According to PBEsol, InAlO3 in R-3 has a mean electron mass of 0.27 electron masses. According to LDA, trigonal SnAs<sub>4</sub>Se<sub>7</sub> in No. 164 (remark: doubtful: the gap is so narrow that the bands may be inverted) has a mean electron mass of 0.14 electron masses. According to TASK, Cs2CdCl3I in I4mm has a mean electron mass of 0.60 electron masses. At the r2SCAN level, InSb3N2As2 in P3m1 shows a mean electron mass of 0.59 electron masses. At the AM05 level, triclinic ordered Al<sub>2</sub>Se<sub>2.5</sub>S<sub>0.5</sub> in No. 1 shows a mean electron mass of 0.22 electron masses. According to optB88-vdW, rhombohedral ordered Al<sub>0.6</sub>Ga<sub>0.4</sub>As in No. 160 has a mean electron mass of 0.07 electron masses. At the vdW-DF2 level, orthorhombic Sn<sub>3</sub>ZnSe<sub>4</sub> in No. 38 (remark: doubtful: the gap is so narrow that the bands may be inverted) shows a mean electron mass of 0.28 electron masses. At the SCAN+rVV10 level, K2H2Se in C2/c (remark: doubtful) shows a mean electron mass of 0.62 electron masses. At the PBEsol level, orthorhombic CaAl<sub>2</sub>Se<sub>3</sub>S in No. 37 shows a mean electron mass of 0.43 electron masses. At the PBEsol+SOC level, monoclinic Mo<sub>3</sub>S<sub>3</sub>SeTe<sub>2</sub> in No. 8 (remark: doubtful) shows a mean electron mass of 0.76 electron masses. At the SCAN+rVV10 level, LiSnNO in R3m shows a mean electron mass of 0.19 electron masses. According to r2SCAN, cubic LaAlCl<sub>6</sub> in No. 225 (remark: doubtful) has a mean electron mass of 5.89 electron masses.